DFT results

reaction Mo(N(CH3)2)4(g) + 4 N2H4(g) → Mo(s) + 8 HCN(g) + 16 H2(g) + 2 N2(g) | ωB97M-V with measured sublimation enthalpies (remark: this method missed its lab check) | reaction enthalpy at 298 K: 7.09 eV